First-principles data

ZrTiSi4 [F222], (110) surface, 8.6 Å film by PBEsol (remark: doubtful: it includes the strain energy of another functional's geometry) -> surface energy σ 2.26 J/m^2
rhombohedral ordered AlP₀.₅As₀.₅ [R3m, No. 160], (112̄0) surface, 7.9 Å film by LDA -> electron affinity 4.52 eV
trigonal Cd₂AsBr [P3m1, No. 156], (112̄0) surface, 6.7 Å film by HSE06 -> theoretical energy gap 1.85 eV
monoclinic ordered MoS₀.₅Se₁.₅ [Cm, No. 8], two-dimensional (2D) nanosheet, 3 layers by r2SCAN+rVV10 (remark: doubtful) -> electron effective mass 0.71 m_e